- hydrogenated amorphous SiCN with 21 atomic percent hydrogen (simulated as Si46N32C26H28), reaction Si-H + NH3 → Si-NH2 + H2 of one molecule with one Si-H bond, for cleavage of one typical Si–H bond of length 1.48 Å, Si center bound to 1 H, 1 N and 2 C, departing H bound to 1 Si: rev-vdW-DF2 on r2SCAN+rVV10 geometries (remark: the same calculation in r2SCAN+rVV10 missed its lab check on reaction energies; the glass is a bond-switching model; this glass's gap and easiest reactions may be those of defects) overall reaction energy from the separated molecule and glass to the reacted glass and gaseous by-product (negative if exothermic) 0.11 eV
- reaction Al(EtCp)(CH3)* → Al(CH3)* + (EtCp)* on Al/Ir-terminated IrAl(110): r2SCAN+rVV10//rev-vdW-DF2 (remark: this method puts whole depositions too far uphill) reaction energy relative to isolated adsorbed species, without coadsorbate interactions 0.15 eV
- AlN(10-10) surface with one NH2 bonded to each topmost Al atom and one H to each topmost N atom, reaction N-AlEt2* + H → N-AlEt(CH2CH2)* + H2 (hydrogen abstraction by a radical; following N-H* + AlEt3 → N-AlEt2* + C2H6; the grafted Al is bonded to one N and one NH2 of the surface), in-plane supercell area of 0.93 nm²: RPBE//r2SCAN+rVV10 (remark: not checked against measurements) energy of reaction ΔE_r (reactants and products both separated) -0.49 eV, ΔE_rxn from separated reactants to products still adsorbed on the surface -0.48 eV, volatile by-product desorption energy -0.02 eV
- amorphous Si3N4 with 4.3 NH2 and 4.3 NH per nm², reaction N-H* + HfCl4 → N-HfCl3* + HCl at a full inhibitor layer of 1,2-ethanedithiol (bound by ethanedithiol + NH2* → C2H5S2* + NH3; 3.4 per nm²), less one molecule per cell,, 1.16 nm² cell: HSE06-D3(BJ)//r2SCAN+rVV10 (remark: not checked against measurements; its edge-sharing tetrahedra may be unusually reactive; one patch of a glass that a learned potential made; other bonds change too; the reference layer relaxed to a lower form; the slab has a lower form) final-state energy with products adsorbed, relative to reactants at infinite separation -0.08 eV, reaction energy including product desorption, relative to the separated reactants 0.06 eV